DFT results

Task: estimate the BSE on r2SCAN result for RbAlP (space group C2/m).
Answer: X-ray linear dichroism (XLD) at the phosphorus K edge 0.19 Mb and BSE core-exciton binding energy of the first P K-edge peak -0.3 eV